We ran HSE06 on MgZn7S6Se2 (P3m1) (+3% equibiaxial strain in (0001)) and found that its computed smallest direct gap is 2.729 eV.